Compound	System	Theory	Remark	Result
InGaZnO4 in the amorphous phase	O atom (neighbours Ga at 1.86 Å (which has 4 O), In at 2.09 Å (5 O), In at 2.14 Å (6 O)), undefected host, quenched structure no. 8, broadening width 1 eV, energies corrected to reproduce the experimental peak in ZnO	r2SCAN with half a core hole	not checked against measurements; a learned potential made the glass	peak cross-section of the O K-edge absorption (1st of 3 peaks) 0.74 Mb; peak cross-section of the O K-edge absorption (2nd of 3 peaks) 1.31 Mb; peak cross-section of the O K-edge absorption (3rd of 3 peaks) 0.79 Mb
a-InGaZnO (In:Ga:Zn = 5:1:3)	O atom (neighbours Zn at 1.86 Å (which has 4 O), In at 2.12 Å (5 O), In at 2.20 Å (6 O), Zn at 2.28 Å (5 O)), undefected host, quenched structure no. 1, broadening width 1 eV, energies corrected to reproduce the experimental peak in ZnO	r2SCAN with half a core hole	not checked against measurements; a learned potential made the glass	peak cross-section of the O K-edge absorption (1st of 3 peaks) 1.21 Mb; peak cross-section of the O K-edge absorption (2nd of 3 peaks) 0.86 Mb; peak cross-section of the O K-edge absorption (3rd of 3 peaks) 0.44 Mb
a-InGaZnO (In:Ga:Zn = 3:1:2)	O atom (neighbours In at 2.08 Å (which has 6 O), In at 2.08 Å (5 O), In at 2.21 Å (6 O)), defect-free quenched model 3 in its rearranged, lower-energy state, convolved with a 1 eV broadening function, energy axis calibrated on the observed ZnO peak	LAK with a full core hole on r2SCAN geometries	not checked against measurements; a learned potential made the glass	peak cross-section of the O K-edge absorption (1st of 4 peaks) 0.86 Mb; peak cross-section of the O K-edge absorption (2nd of 4 peaks) 0.73 Mb; peak cross-section of the O K-edge absorption (3rd of 4 peaks) 0.63 Mb; peak cross-section of the O K-edge absorption (4th of 4 peaks) 0.40 Mb
amorphous In-Ga-Zn oxide (In:Ga:Zn = 1:3:6)	O atom (of a hydroxyl; neighbours Zn at 2.00 Å (which has 4 O), Zn at 2.12 Å (5 O), Zn at 2.19 Å (5 O); H at 0.990 Å; 0.99 Å from the defect) at interstitial H (charge +1; as a hydroxyl; nearest metals Zn at 2.4 Å, Zn at 2.5 Å, Zn at 2.6 Å, Zn at 2.8 Å and Zn at 2.9 Å), 1 eV broadening, energy scale calibrated to ZnO's measured peak	r2SCAN with a full core hole	not checked against measurements; a learned potential made the glass; includes a lasting rearrangement of the glass	peak cross-section of the O K-edge absorption (1st of 2 peaks) 1.05 Mb; peak cross-section of the O K-edge absorption (2nd of 2 peaks) 1.61 Mb
a-InGaZnO (In:Ga:Zn = 10:1:1)	O atom (neighbours In at 2.05 Å (which has 4 O), In at 2.05 Å (5 O), In at 2.07 Å (5 O)), undefected host, quenched structure no. 3, broadening width 1 eV, energies corrected to reproduce the experimental peak in ZnO	r2SCAN with a full core hole	not checked against measurements; a learned potential made the glass	peak cross-section of the O K-edge absorption (1st of 3 peaks) 0.81 Mb; peak cross-section of the O K-edge absorption (2nd of 3 peaks) 0.83 Mb; peak cross-section of the O K-edge absorption (3rd of 3 peaks) 0.80 Mb